Computed values

formula; symmetry; case; method; remark; result
HfRh₄Ga₃; P4/mmm; Zn_Ga center (site 2 of 3), site fraction 1/12; DFT (r2SCAN); -; "cell length a 4.201 Å; c lattice constant 6.517 Å; mean distance between the dopant and its 14 nearest neighbours 2.870 Å; volumetric strain based on volume per atom -0.223 %"
ZrS; P4/nmm; Pd substituting for Zr, 1 in 16; DFT (PBEsol); -; mean density of states in a window of roughly ±0.4 eV centred on EF 0.539 states/eV per atom
Ta₂TiC₃; P3̄m1; Si_C center (site 4 of 4), site fraction 1/24; SevenNet-0 (machine-learned potential); -; ΔE_sub 2.8 eV
Ti3Ru2Pt; P4/mmm; (101) surface, 8.8 Å film; vdW-DF3-opt1; doubtful: it includes the strain energy of another functional's geometry; surface energy per unit area 2.6 J/m^2
Y4C5; Pbam; La substituting for Y (5-fold site), 1 in 16; rev-vdW-DF2; doubtful: the cells may differ in a second way, such as a distortion that only some of them made, so their differences needn't come from the stated change; mean density of states in a window of roughly ±0.4 eV centred on EF 0.334 states/eV per atom
Pd₉SnPb₂; P3̄m1; -; AM05; -; volume per atom 16 Å^3/atom
Bi₂Si₃O₉; P6₃/m; Hg_Bi center, site fraction 1/4; DFT (r2SCAN); -; ΔE_sub 4.9 eV
Rh5NiIn6; P2/m; neutral Rh vacancy (site 2 of 3), 24-atom cell; DFT (PBEsol); -; mean density of states in a window of roughly ±0.4 eV centred on EF 0.461 states/eV per atom
dibarium nitride; R3̄m; -; r2SCAN+D3(BJ); -; "mean density of states in a window of roughly ±0.2 eV centred on EF 0.527 states/eV per atom; avg. Fermi velocity vF 3.129 10⁵ m/s"
LiNbO3-type MgTiO3; R3c; (11-20) surface, 7.6 Å film; hybrid DFT (HSE06); -; E_vac − E_CBM 3.3 eV
Pb4S2SeTe; R-3m; -; r2SCAN+rVV10; -; formation enthalpy -0.6 eV atom⁻¹
SrAuZn₂Sn; I4mm; Ge_Sn center, 11.1% Ge doping; HSEsol; -; mean density of states in a window of roughly ±0.4 eV centred on EF 0.290 states/eV per atom